First-principles data

When Ta3MoN2 (P3m1) is calculated with DFT (PBEsol), the volume is 12.9 Å³/atom.
When FeIrAs (P-62m) is calculated with DFT-LDA, the volume is 13.8 Å³/atom.
We ran PET-OMat-S (machine-learned potential) on Fe4Pt4Ni (I4/mmm) (at 16 GPa) and found that its volume is 12.2 Å³/atom.
When Ti3Nb4N7 (R-3m) is calculated with DFT (r2SCAN), the volume is 10.2 Å³/atom.
We ran rev-vdW-DF2 on ordered GaTe0.25Se0.75 (Cm) (ε_[010] = +0.8%, uniaxial) and found that its volume is 26.7 Å³/atom.
We ran HSE06+D3 on SrSb2O4 (R-3m) and found that its volume is 18.4 Å³/atom.
We ran SevenNet-0 (machine-learned potential) on ordered In0.5Sc0.5N (P-6m2) and found that its volume is 14.3 Å³/atom.
We ran CHGNet 0.3.0 (machine-learned potential) on Cu3AsS2Se2 (Fmm2) and found that its volume is 20.2 Å³/atom.